DFT results

monoclinic HfO2 (space group P21/c), interstitial Cu, net spin 0 μB at charge +1 and 1 μB at charge 0 by HSE06 (remark: one charge is never the lowest (negative U); from an extrapolated curve; such barriers missed their lab check, and real ones can be far lower) -> height of the crossing point above the initial-state minimum in the configuration coordinate diagram, electron capture at q = +1 0.02 eV, Marcus barrier height for electron trapping at the defect with charge +1 0.04 eV
diamond cubic Si (space group Fd-3m), Se on Si's site next to a vacancy of Si, net spin 1 μB at charge +1 and 2 μB at charge 0 by r²SCAN (remark: the spin is unsure; the carrier changes its orbital on the way; from an extrapolated curve; such barriers missed their lab check, and real ones can be far lower) -> height of the crossing point above the initial-state minimum in the configuration coordinate diagram, electron capture at q = +1 0.10 eV, classical barrier for hole capture at charge state 0 (configuration-coordinate diagram) 0.05 eV
quartz (silicon dioxide) (space group P3₂21, trigonal), interstitial Na atom, total magnetization (μB): 1 for q = 0, 0 for q = -1, metastable minimum for q = 0 by r²SCAN (remark: one charge is never the lowest (negative U); one vibration describes it poorly; such barriers missed their lab check, and real ones can be far lower) -> height of the crossing point above the initial-state minimum in the configuration coordinate diagram, electron capture at q = 0 0.02 eV, Marcus barrier height for electron trapping at the defect with charge 0 0.01 eV
4H-carborundum, complex formed by a Si vacancy and a C vacancy, on the hexagonal site of Si and the quasi-cubic site of C, magnetic moment 2 μB at charge 0 and 1 μB at charge -1, metastable configuration at charge -1 by HISS (remark: the spin is unsure; from an extrapolated curve; such barriers missed their lab check, and real ones can be far lower) -> height of the crossing point above the initial-state minimum in the configuration coordinate diagram, electron capture at q = 0 0.31 eV
germanium-I, substitutional Hg, total spin moment of 1 μB in the -1 charge state and 0 μB in the -2 charge state by DD-r²SCAN (remark: such barriers missed their lab check, and real ones can be far lower) -> height of the crossing point above the initial-state minimum in the configuration coordinate diagram, electron capture at q = -1 0.37 eV, Marcus barrier height for electron trapping at the defect with charge -1 0.74 eV, Marcus-theory energy barrier to hole capture, initial charge -2 0.50 eV
β-Si3N4 (space group P63/m), interstitial Ag, net spin 1 μB at charge -2 and 0 μB at charge -3 by DD-r²SCAN (remark: one charge is never the lowest (negative U); such barriers missed their lab check, and real ones can be far lower) -> height of the crossing point above the initial-state minimum in the configuration coordinate diagram, electron capture at q = -2 0.01 eV, Marcus barrier height for electron trapping at the defect with charge -2 0.01 eV
wurtzite aluminium nitride (space group P6₃mc, hexagonal), interstitial H atom, total magnetization (μB): 0 for q = +1, 1 for q = 0, metastable minimum for q = 0 by HSE06 (remark: one charge is never the lowest (negative U); such barriers missed their lab check, and real ones can be far lower) -> classical barrier for hole capture at charge state 0 (configuration-coordinate diagram) 2.25 eV
InGaZnO₄ (indium gallium zinc oxide) (space group P2/m, monoclinic), Li-for-Zn substitution, ordered-cation model, N↑ − N↓ equivalent to 1 μB at q = 0 and 0 μB at q = -1 by DD-r²SCAN (remark: such barriers missed their lab check, and real ones can be far lower) -> height of the crossing point above the initial-state minimum in the configuration coordinate diagram, electron capture at q = 0 0.45 eV